DFT results

| formula | space group | system | method | remark | result |
|---|---|---|---|---|---|
| 4H-SiC | - | Pt_Si center, Si_h site, net magnetic moment 2 μB when the charge is 0 and 3 μB when it is -1 | HISS | the spin is unsure; such values missed their lab check | emission width at 0 K (electron capture at charge 0) 0.39 eV; emission width at 0 K (hole capture at charge -1) 0.36 eV |
| unimolecular decomposition CoHF2⁻ → H⁻ + CoF2 in vacuum | - | - | ωB97M-V//ωB97X-D3(BJ) | not checked against measurements | dissociation energy at 0 K 3.42 eV |
| amorphous InGaZnO4 | - | H atom (of a hydroxyl; nearest O at 0.971 and 2.33 Å; its O has Ga at 2.01 Å (which has 5 O), Zn at 2.01 Å (4 O), Zn at 2.10 Å (5 O)) at interstitial H (charge +1; as a hydroxyl; nearest metals Ga at 2.4 Å, Zn at 2.4 Å, Zn at 2.5 Å, Zn at 2.8 Å and Ga at 2.9 Å) | HSE06 on r2SCAN geometries | such values missed their lab check, which had only other elements; a learned potential made the glass | quadrupole coupling C_Q of ²H 0.282 MHz; field-gradient asymmetry η 0.06 |
| α-cristobalite SiO2(101) with 4.9 Q3 silanols (single Si-OH) per nm² | - | reaction O-Sn(NMe2)3* + O3 → O-Sn(NMe2)2(NMeCH2-OOOH)* (oxidant's insertion; following O-H* + Sn(NMe2)4 → O-Sn(NMe2)3* + HNMe2; the grafted Sn is bonded to one O of the surface), in-plane supercell area 1.63 nm² | transition-state theory on HSE06-D3(BJ)//r2SCAN+rVV10 | not checked against measurements; a higher saddle may lie on the way; a lower path may exist; one determinant describes ozone poorly | log10 of the rate of crossing the barrier in s⁻¹ (from the gas at 1 Torr, per free site, 300 °C) 4.8; log10 of the rate of crossing the barrier in s⁻¹ (from the gas at 1 Torr, per free site, 400 °C) 4.4 |
| clean (110) facet of Mo | - | reaction Ru(PhEt)(Et-chd) → C16H21Ru* + H* (by C-H scission; Ru(PhEt)(Et-chd) = (1-ethyl-1,4-cyclohexadiene)(ethylbenzene)ruthenium), 1.12 nm² surface unit cell, gas-phase pressure of 10 Pa | transition-state theory on rev-vdW-DF2//r2SCAN+rVV10 | this method missed its lab check on sticking probabilities; crowded by its periodic images | log10 of the reverse rate constant in s⁻¹ (250 °C) 6.4; log10 of the reaction probability per collision (250 °C) 0.0 |
| polar orthorhombic (Pca21) Hf0.5Zr0.5O2 with Ge on 18.8% of the cation sites | - | stress-free, one quasi-random Hf13Zr13Ge6O64 cell | DFT-PBEsol | the polar phase is strongly distorted; the cell is held, and may deform if free | mean static permittivity (at fixed strain) 35.1; static permittivity along the long axis a (at fixed strain) 20.4; static permittivity along b (at fixed strain) 39.3; static permittivity along the polar axis c (at fixed strain) 45.8 |
| CNH/C54-TiSi2(111) (Si-terminated) | - | - | rev-vdW-DF2 | the surface itself rearranges | net Bader charge on the adsorbate -2.38 e; work function change on adsorption (one adsorbate per 1.36 nm²) -0.30 eV; highest harmonic wavenumber of the adsorbate 3352 cm-1 |
| InP | - | In_i center, charge +2, spin 1/2, about Td symmetry, nucleus: In with 4 P at 2.54 to 2.64 Å, 5.26 Å from the atom with the most spin, mean of 4 alike | hybrid DFT (HSE06) | - | net spin on the atom (in its Voronoi cell) 0.058 electrons; net s spin on the atom (in its PAW sphere) 0.016 electrons; net p spin on the atom (in its PAW sphere) 0.048 electrons; net d spin on the atom (in its PAW sphere) 0.003 electrons |
| the gas-phase reaction PtCl2 → PtCl + Cl | - | - | a collision-limit estimate on PBE0-D3(BJ) with Lindemann falloff | not checked against measurements; spin-orbit coupling is treated only roughly | log10 of an upper bound on the rate constant in s⁻¹ (300 °C, in 100 Pa of N2) -20.7 |
| gaseous Si(NMe2)3(NEtMe) | - | name: tris(dimethylamino)(ethylmethylamino)silane | ωB97M-V without VV10//ωB97X-D3(BJ) | not checked against measurements | mean static electronic polarizability 25.2 Å³ |
| SiH(NMe2)3 adsorbed on bare W(110) | - | molecular adsorption, coverage 0.88 nm⁻² | rev-vdW-DF2 | at best metastable, as a reacted form is lower in r2SCAN+rVV10 | shortest bond from adsorbate N to surface W 2.28 Å |
| one Ti atom on substrate-free monolayer 1H-TaS2 with an isolated O_S point defect in the top S sublayer | - | - | rev-vdW-DF2 | the same calculation in r2SCAN+rVV10 missed its lab check | binding energy (at its deepest site, against the free atom, positive if bound) 7.01 eV; energy relative to the free atom (at the transition state for passing through) -3.60 eV; energy relative to bulk Ti (at its deepest site) -1.63 eV; energy relative to bulk Ti (at the transition state for passing through) 1.78 eV; energy relative to an adatom on the pristine sheet (at its deepest site) -0.43 eV; energy relative to an adatom on the pristine sheet (at the transition state for passing through) 2.98 eV |
| PH3(ads) on surface-fluorinated monoclinic-phase ZrO2(-111) with 18.0 F per 100 Å² | - | molecular adsorption, coverage 0.75 nm⁻² | rev-vdW-DF2//r2SCAN+rVV10 | not checked against measurements; the surface is metastable, as it has a lower form; a bond of the surface opens | adsorption energy (negative if bound) -0.55 eV |
| near-interface oxygen vacancy in a-HfO2/a-InGa3Zn2O8 | - | d = 6.3 Å from interface 2 into a-InGa3Zn2O8, first shell 3 Ga / 1 Zn | hybrid DFT (HSE06) | one site in one model; the glass itself may hold the carrier; a nearby site is lower; a lower state of another sort isn't counted; a lower structure may be missing; this method missed its lab check | transition level above valence band of amorphous InGa3Zn2O8 (+2/0) 2.30 eV; transition level below conduction band of amorphous InGa3Zn2O8 (+2/0) 0.56 eV; transition level above valence band of amorphous HfO2 (+2/0) 2.05 eV; transition level below conduction band of amorphous HfO2 (+2/0) 3.51 eV |
| interstitial N2 molecule in amorphous In-Ga-Zn oxide (In:Ga:Zn = 3:1:1) | - | charge 0, as an N2 molecule, with N bonded to no metal, and N bonded to In at 2.59 Å | DFT (r2SCAN) | a learned potential made the glass | N-N bond length 1.098 Å; highest harmonic wavenumber of the defect's atoms, with the host held 2337 cm-1; mean Bader charge of that N -0.07 e |
| gaseous Nb(OEt)3⁻ | - | doublet, anion of: triethoxoniobium | PBE0-D3(BJ)//ωB97X-D3(BJ) | the ion is at best metastable | electronic energy of the quartet relative to the doublet 0.00 eV |
| one Mo adatom at the A step of Cu(111), the step with a square microfacet | - | - | transition-state theory on RPBE with r2SCAN+rVV10's prefactor | the same calculation in r2SCAN+rVV10 missed its lab check on barriers; the adatom is metastable, as it's lower once it enters or rearranges the surface | rate per path of descending the step by a hop (25 °C) 170 s⁻¹; rate per path of descending the step by a hop (100 °C) 17000 s⁻¹; rate per path of descending the step by a hop (250 °C) 3.2e+06 s⁻¹; rate per path of descending the step by a hop (400 °C) 5.7e+07 s⁻¹ |
| clean TiN(100) | - | surface Ti atom (bonded to 5 N, and to N of the adsorbate; 0.1 Å below the adsorbate-free surface's top heavy atom) beside intact adsorbed Hf(NMe2)4, 0.86 nm⁻² coverage | r2SCAN on r2SCAN+rVV10 geometries | - | Bader charge of Ti (ground state) 1.76 e; Bader charge of Ti (with the core hole, counting its charge) 1.39 e |
| gaseous MoOCl(OiPr) | - | name: chloro(isopropoxo)oxomolybdenum | ωB97M-V//ωB97X-D3(BJ) | not checked against measurements | vertical ionization energy 8.54 eV; adiabatic ionization energy 8.09 eV; vertical electron affinity 1.40 eV; adiabatic electron affinity 1.59 eV; anion vertical detachment energy 1.73 eV |
| InCl2(H2O)–PH2 + H2O (aqueous In–P cleavage, InP cluster model) | - | hydrolysis in pure water, 3 additional explicit water molecules | ωB97M-V/C-PCM//B3LYP-D4 | this method missed its lab check; includes the metal's uptake of water; the metal may hold too few waters | Gibbs energy of the reactant complex relative to the separated reactants (25 °C) 0.1 kJ/mol; Gibbs energy of the first transition state relative to the separated reactants (H transfer, 25 °C) 79.5 kJ/mol; Gibbs energy of the intermediate relative to the separated reactants (with the bond whole and no new group other than water on the metal, 25 °C) 13.5 kJ/mol; Gibbs energy of the second transition state relative to the separated reactants (In-P breaks, 25 °C) 27.7 kJ/mol; Gibbs energy of the product complex relative to the separated reactants (25 °C) 25.0 kJ/mol |
| Al_Si substitutional defect at the (101) twin boundary in MnP-type NiSi | - | one impurity atom per 1.01 nm² | RPBE | not checked against measurements; the fracture surfaces are metastable | Rice-Wang change in the work of separation per solute atom (negative if embrittling) (solute at its most stable site on either fracture surface) 0.08 eV |
| amorphous In-Ga-Zn oxide (In:Ga:Zn = 2:2:1) | - | O atom (bonded to 2 In and 1 Ga at 1.81 to 2.13 Å) (the lower in coupling of 2 such), defect-free, quenched sample 3 | LAK on r2SCAN geometries | such values missed their lab check; a learned potential made the glass | quadrupole coupling C_Q of ¹⁷O 4.38 MHz |
| cubic Y2O3 | #206 | Be_Y center, Wyckoff site 8a, coordination number 6 with O ligands, mean distance 2.28 Å, each chemical potential equal to the energy per atom of the pure element | r2SCAN with HSE06 band edges | not checked against measurements | formation energy with Fermi level in mid gap 5.50 eV; most stable charge with Fermi level in mid gap -1 e |
| bixbyite In2O3 | - | (C_O + C_O) complex, charge +2, C2 symmetry, local vibrational mode: the only one, mainly a stretch of C-C | DFT (r2SCAN) | its lab check passed, but had no case like this | harmonic wavenumber 1871 cm-1; harmonic wavenumber (¹³C in place of ¹²C at both of the defect's C) 1797 cm-1 |